Calculated properties

[r2SCAN+U] Ba2V0.25Fe0.75O4 [No. 14], random substitutional alloy: mean nearest neighbour distances (V–O) = 1.71 Å, mean nearest neighbour distances (Fe–O) = 1.82 Å
[r2SCAN+U] NiTaSbO6 [No. 136], random substitutional alloy: mean nearest neighbour distances (Ta–O) = 1.99 Å, mean nearest neighbour distances (Sb–O) = 1.99 Å
[r2SCAN] Ir0.746Co0.254 [No. 225], random substitutional alloy: mean nearest neighbour distances (Ir–Ir) = 2.69 Å, mean nearest neighbour distances (Ir–Co) = 2.66 Å, mean nearest neighbour distances (Co–Co) = 2.63 Å
[r2SCAN+U] YCr0.75P0.25O4 [No. 98], random substitutional alloy: mean nearest neighbour distances (Cr–O) = 1.69 Å, mean nearest neighbour distances (P–O) = 1.55 Å
[r2SCAN+U] Zn(V0.875Al0.125)2O4 [No. 88], random substitutional alloy: mean nearest neighbour distances (V–O) = 2.02 Å, mean nearest neighbour distances (Al–O) = 1.92 Å
[r2SCAN] Sr0.35Ba0.65WO4 [No. 88], random substitutional alloy: mean nearest neighbour distances (Sr–O) = 2.64 Å, mean nearest neighbour distances (Ba–O) = 2.75 Å
[r2SCAN] Sr(Rh0.75Ir0.25)2 [No. 227], random substitutional alloy: mean nearest neighbour distances (Rh–Rh) = 2.73 Å, mean nearest neighbour distances (Rh–Ir) = 2.71 Å, mean nearest neighbour distances (Ir–Ir) = 2.69 Å
[r2SCAN] AgIn0.5Al0.5O2 [R-3m], random alloy: mean nearest neighbour distances (In–O) = 2.16 Å, mean nearest neighbour distances (Al–O) = 1.95 Å